DFT results

DFT-r2SCAN gives InP [F-43m] (in shear on (110) along [1-10], other stresses relaxed) a strain normal to the plane (at 42% shear strain) of -9.3 %, a strain normal to the plane (at 45.5% shear strain) of -10.6 %, a strain normal to the plane (at 49% shear strain) of -11.8 %, a strain normal to the plane (at 52.5% shear strain) of -12.9 % and a strain normal to the plane (at 56% shear strain) of -13.5 %. B2GP-PLYP-D3(BJ)//ωB97X-D3(BJ) gives cleavage of the AlO–Cl bond in gas-phase AlOCl (remark: not checked against measurements) a bond dissociation energy at 0 K of 4.50 eV. DFT-r2SCAN gives the four-layer hexagonal inclusion on (111) in BeSe [F4̄3m] (upper and lower faces combined) an expansion normal to the fault of 0.072 Å and a step in an electron's potential energy across the fault (going towards the cation face) of -0.022 eV. HISS predicts that oxygen vacancy (V_O) close to the interface between amorphous HfO₂ and amorphous SiO₂ (a-HfO₂ side of interface 1, d = 0.3 Å) (remark: one site in one model; shallow levels aren't counted; a lower structure may be missing) has a stable charge with the Fermi level at the VBM of amorphous HfO2 of 2 e and a stable charge with the Fermi level at the CBM of amorphous HfO2 of 0.00 e. transition-state theory on r2SCAN+rVV10 gives the reaction MoCl5 → MoCl4* + Cl* (opening one of the surface's Si-O bonds) on dried a-SiO₂ substrate with strained Si exposed at the surface and free OH at 1.4 groups/nm² (lateral cell area 1.45 nm², under 10 Pa of gas) (remark: this method missed its lab check on sticking probabilities; an upper limit; no saddle was found; one patch of a glass that a learned potential made; the slab has a lower form) a log10 of the net rate per site in s⁻¹, ignoring competing reactions (150 °C) of 4.2, a log10 of the net rate per site in s⁻¹, ignoring competing reactions (250 °C) of 4.1, a log10 of the net rate per site in s⁻¹, ignoring competing reactions (350 °C) of 4.1 and a log10 of the net rate per site in s⁻¹, ignoring competing reactions (450 °C) of 4.1. optB86b-vdW on r2SCAN geometries predicts that Ag migration by the vacancy mechanism in WSi2 [I4/mmm] (on Si's site, paired with a vacancy of Si, rich limits set by the pure elements or spontaneous vacancies, ignoring other compounds) (remark: the same calculation in r2SCAN missed its lab check; may not be converged with the cell's size; diffusion in real samples may be far faster) has an activation energy of diffusion with equilibrium vacancies (W-rich) of 2.32 eV and an activation energy of diffusion with equilibrium vacancies (Si-rich) of 2.78 eV. r2SCAN+rVV10 predicts that m-HfO₂(1̄11), clean before modification, with 1.5 O nm⁻² converted to 2 F each (A = 1.31 nm² per surface cell) (remark: from a provisional projection) has a mean F-Hf ICOHP (added F bonded to 1 Hf) of -5.21 eV and a mean F-Hf bond order ICOBI (added F bonded to 1 Hf) of 0.56. TASK on r2SCAN geometries gives heavily Bi-doped 4H-SiC (P6_3mc) with 2.08% substitution on the Si sublattice (1.0×10²¹ cm⁻³) (ordered neutral k-site dopants, 4 C neighbors, undoped-host lattice (r2SCAN), site sym. 3m, w/o SOC) (remark: not checked against measurements; another form is close in energy, and other methods may prefer it) a mean energy of the minority-spin Bi s level in the conduction band (above the valence band edge) of 2.90 eV, a bottom of the minority-spin Bi s level in the conduction band (above the valence band edge) of 2.39 eV, a top of the minority-spin Bi s level in the conduction band (above the valence band edge) of 3.12 eV, a filling of the minority-spin Bi s level in the conduction band of 35 % and a share on Bi of the minority-spin Bi s level in the conduction band of 31 %. LAK on r2SCAN geometries predicts that an O atom (bonded to 1 In, 1 Ga and 1 Zn; 3.62 Å from the defect) at interstitial H (charge -1; as a hydroxyl; nearest metals Ga at 2.4 Å, Zn at 2.7 Å, Ga at 2.9 Å, In at 3.1 Å and In at 3.2 Å) in a-InGaZnO (In:Ga:Zn = 1:3:2) (remark: such values missed their lab check; a learned potential made the glass; metals trap two of the electrons, and in HSE06 such forms are almost never as stable as charge +1; includes a lasting rearrangement of the glass) has a quadrupole coupling C_Q of ¹⁷O of 4.84 MHz. r2SCAN ΔSCF on r2SCAN+rVV10 geometries gives a Cl atom (bonded to Si, and to Ti of the surface) of intact adsorbed SiMe3Cl on bare C54-TiSi2(001) (coverage 0.64 per nm²) (remark: its lab check passed, but had no case like this; the thin slab distorts; the surface is metastable, as it has a lower form; at best metastable, as a reacted form is lower) a core-level Cl 2p3/2 binding energy (from the Fermi level, calibrated to one measured line) of 200.79 eV. LAK + Boltzmann transport gives Si/Ir(111) (fcc) with one Si adatom per cell (102 Å² surface supercell) (remark: the same calculation in r2SCAN missed its lab check) a diffuseness 1 - p of electron scattering (share of drift momentum lost, 0 if specular) of 0.676, an added resistivity times thickness per surface of a thick film of 4.00 μΩ cm nm, a diffuse-scattering cross-section per defect of 20.3 Å² and a rise in resistivity times thickness over the clean surface's, scaled to one defect per nm² of 1.20 μΩ cm nm. rev-vdW-DF2 gives MoCp2 adsorbed on Mo(110) a shortest bond from adsorbate Mo to surface Mo of 2.57 Å, a shortest bond from adsorbate C to surface Mo of 2.17 Å, a shortest bond from adsorbate H to surface Mo of 2.15 Å, a longest Mo-C bond length within the adsorbate of 2.41 Å and a longest C-C bond length within the adsorbate of 1.52 Å. RPBE on rescaled r2SCAN geometries gives interstitial N in Ni3Si [Pm-3m] (most stable site, N next to 6 Ni, N taken from N2 gas) (remark: not checked against measurements) a solution energy (without zero-point energy) of 2.23 eV and a solution energy (with zero-point energy from r2SCAN) of 2.29 eV. HSE06 ΔSCF on r2SCAN geometries gives an O atom (neighbours Ga at 1.90 Å (which has 4 O), Ga at 1.95 Å (4 O), Zn at 2.09 Å (4 O), In at 2.31 Å (4 O); 2.86 Å from the defect) at an O vacancy (charge +2; the missing O was bonded to 1 In and 2 Ga; nearest metals In at 2.1 Å, Ga at 2.6 Å, Ga at 2.6 Å, In at 3.3 Å and Zn at 3.4 Å) in a-InGaZnO₄ (low density, 5.53 g/cc) (remark: not checked against measurements; a learned potential made the glass; without the cell's charged background, about 0.2 eV higher per unit of positive charge) a core-level O 1s binding-energy shift (relative to its element's mean in the defect-free film) of 1.51 eV. r2SCAN + Boltzmann transport with electron-phonon scattering predicts that CuNiSb₂ [P3̄m1] (remark: this method missed its lab check on Hall coefficients for a constant mean free path; may not be converged) has an ordinary weak-field Hall coefficient at 295 K (negative if electron-like) (field along a) of -0.038 ×10⁻¹⁰ m³/C, an ordinary weak-field Hall coefficient at 295 K (negative if electron-like) (field along c) of -0.199 ×10⁻¹⁰ m³/C, an ordinary weak-field Hall coefficient at 295 K (negative if electron-like) (averaged over directions) of -0.092 ×10⁻¹⁰ m³/C and a phonon-limited Hall mobility at 295 K (from the means over directions) of 1.0 cm²/(V s). PBEsol on HSE06 geometries predicts that the complex formed by Al substituting for Hf and an O monovacancy in HfO₄Zr [Pc] (polar orthorhombic phase, Hf and Zr in alternate (001) planes, charge 0, spin 1/2, on the O site with 2 Hf and 2 Zr at a mean 2.19 Å, about C1 symmetry, nucleus: O with 2 Hf at 2.14 to 2.21 Å and 2 Zr at 2.14 to 2.26 Å, 2.21 Å from the atom with the most spin) has an isotropic ¹⁷O hyperfine coupling a of -8.64 MHz, an axial ¹⁷O hyperfine coupling b (A∥ = a + 2b) of -3.08 MHz, a quadrupole coupling eQVzz/h of ¹⁷O of -1.34 MHz and a net spin on the atom (in its Voronoi cell) of 0.054 electrons.